Calculated properties

According to PBE0, the La–La complex (La_{Hf}–La_{Hf}) in baddeleyite-type hafnium(IV) oxide has an Eb for La_{Hf}[−] + La_{Hf}[−] ⇌ (La_{Hf}–La_{Hf})[2−] (energy released on pairing) of -0.07 eV.

According to r2SCAN+rVV10 with HSE06 band edges, Li substituting for Ge in germanous oxide (Pca2₁, no. 29) (optimal growth conditions for forming the defect) has a formation energy with the Fermi level at midgap of -0.01 eV.

At the r2SCAN with HSE06 band edges level, Cr substituting for Ge in Ag₂HgGeS₄ (I4̄2m, no. 121) shows a number of unpaired electrons (q = +1) of 1 and a number of unpaired electrons (q = 0) of 2.

At the r²SCAN level, EuCuOSe(102) (P4/nmm, no. 129) (terminated by CuO over Se) shows a m_loc of the uppermost Eu sites of 6.17 μ_B.